DFT results

| crystal | case | functional | surface energy per unit area [J m⁻²] |
|---|---|---|---|
| SC16 AlAs | (001) surface, film 3.5 angstroms in thickness | MACE-MPA-0+D3(BJ) (machine-learned potential) | 0.67 |